Simulation summary

| compound | system | theory | remark | C_Q(¹¹⁵In) [MHz] |
|---|---|---|---|---|
| amorphous InGaZnO4 of low density (4.75 g/cm³) | In atom (bonded to 5 O; to 6 O without the defect; 2.52 Å from the defect) at an O vacancy (charge 0; the missing O was bonded to 3 In and 1 Ga; nearest metals In at 2.0 Å, Ga at 2.0 Å, In at 2.2 Å, In at 2.5 Å and Zn at 3.5 Å) | LAK on r2SCAN geometries | such values missed their lab check, which had only other elements; a learned potential made the glass | 120 |